DFT results

When FeZn₇ (No. 225) is calculated with r2SCAN meta-GGA, the magnetic moment is 0.3 μB/atom.
We ran r2SCAN meta-GGA on La₂InTe (No. 166) and found that its mean linear thermal expansion at 300 K in the full quasi-harmonic approximation by r2SCAN is 11.4 10⁻⁶/K and its share of the positive part of the expansion at 300 K that modes with a negative Grüneisen parameter cancel, by r2SCAN is 5 %.
We ran Boltzmann equation in the hybrid HSE06 on hexagonal elpasolite Cs₂NaGaF₆ (temperature: 300) and found that its mean lattice thermal conductivity at 300 K by the Boltzmann equation in HSE06 is 0.89 W/(m K), its lattice thermal conductivity in its worst direction at 300 K by the Boltzmann equation in HSE06 is 0.81 W/(m K), its ratio of the best direction's lattice thermal conductivity to the worst's at 300 K by the Boltzmann equation in HSE06 is 1.14, its mean width of the phonons, as a share of their frequency, at 300 K by the Boltzmann equation in HSE06 is 6.10 % and its share of the lattice thermal conductivity that is tunnelling between modes at 300 K by the Boltzmann equation in HSE06 is 25.00 %.
We ran r2SCAN meta-GGA on FeCo₂B (No. 62) and found that its largest atomic moment is 2.79 μB, its magnetisation is 1.70 T and its size of the spin polarisation at Fermi level is 55 %.
When CdZnSi₂P₄ (No. 121) is calculated with r2SCAN meta-GGA, the volume is 20 Å³/atom.
We ran r2SCAN meta-GGA on Sm4IrTl (F-43m) and found that its density is 9.84 g/cm³, its energy above competing phases is 10 meV/atom and its states at Fermi level is 0.69 per eV per atom.
When Sc₂Co₃Ga₅ (No. 72) is calculated with r2SCAN meta-GGA, the magnetic moment is 0.0 μB/atom.
We ran HSE06 hybrid DFT on Cs2GeSe3 (C2/m) and found that its theoretical band gap is 2.7 eV.
When C11b Hf₂Cu is calculated with r2SCAN, from the optical spectrum, the plasma energy of the free electrons is 3.58 eV.
When AlB (No. 166) is calculated with r2SCAN meta-GGA, the theoretical band gap is 0.0 eV.
We ran Boltzmann equation in the hybrid HSE06 on magnesium orthotellurate (No. 148) and found that its share of the lattice thermal conductivity that is tunnelling between modes at 300 K by the Boltzmann equation in HSE06 is 8.33 %, its ratio of the best direction's lattice thermal conductivity to the worst's at 300 K by the Boltzmann equation in HSE06 is 1.01, its lattice thermal conductivity in its worst direction at 300 K by the Boltzmann equation in HSE06 is 7.44 W/(m K), its mean width of the phonons, as a share of their frequency, in HSE06 at 300 K is 1.8 % and its mean lattice thermal conductivity in HSE06 at 300 K is 7.46 W/(m K).
When Sc₃ZrO (No. 160) is calculated with r2SCAN meta-GGA, the bulk modulus is 86 GPa.
When PbTe₂ (No. 166) is calculated with optB86b-vdW, the density is 7.77 g/cm³, the energy above competing phases is 241 meV/atom and the states at Fermi level is 1.02 per eV per atom.
When Ba₂Cu₇(AsO₄)₆ (No. 2) is calculated with r2SCAN+U with independent particles and r2SCAN+U's gap, at 589 nm, the birefringence at 589 nm, if that lies below the direct gap is 0.233 and the refractive index at 589 nm, if that lies below the direct gap is 2.18.
We ran r2SCAN+rVV10 on Sc₃ZrCu₂ (No. 227) and found that its shear modulus is 45 GPa and its Young's modulus is 115 GPa.
When Zr₄Pt₂N (No. 227) is calculated with r2SCAN+rVV10, the magnetic moment is 0.0 μB/atom.
When YFe₂SiC (No. 63) is calculated with r2SCAN meta-GGA, the volume is 14 Å³/atom.
When Sc₂GeTe₄ (No. 122) is calculated with r2SCAN+rVV10, the volume is 30 Å³/atom.
We ran r2SCAN+rVV10 on ordered Hg₀.₇₅Zn₀.₂₅S (No. 215) and found that its volume is 24 Å³/atom.
We ran r2SCAN, without spin-orbit coupling, over all directions on Bi₆ZrO₁₂ (No. 1) and found that its electron effective mass is 1.89 m_e.
We ran r2SCAN meta-GGA on Y₃RuO₆ (No. 148) and found that its volume is 13 Å³/atom.
When LiSmTe₂ (No. 166) is calculated with r2SCAN+rVV10 (remark: 4f moments left out), the magnetic moment is 0.0 μB/atom.
When wolframite-type manganese molybdate is calculated with r2SCAN+U, quasi-harmonic to first order, the mean linear thermal expansion at 300 K by r2SCAN+U is 9.1 10⁻⁶/K, the mean linear thermal expansion from 300 to 1000 K by r2SCAN+U is 10.2 10⁻⁶/K, the mean Grüneisen parameter at 300 K by r2SCAN+U is 1.25 and the thermal pressure coefficient at 300 K by r2SCAN+U is 3.38 MPa/K.
We ran r2SCAN+rVV10 on Rh₃Pd₂ (No. 166) and found that its bulk modulus is 249 GPa.